Simulation summary

Crystal; Space group; Method; Remark; Formation energy [eV per atom]
ordered Sn0.75Ge0.25S1.5Se0.25Te0.25; Cm, no. 8; DFT (PBEsol); -; -0.33
ZrTi6N7; R-3m, no. 166; r2SCAN meta-GGA; doubtful: it includes the strain energy of another functional's geometry; -1.95
PtGeTe; Pca21, no. 29; DFT-LDA; doubtful: it includes the strain energy of another functional's geometry; -0.47
HfZr2SSe3Te2; Cm, no. 8; rev-vdW-DF2; -; -1.25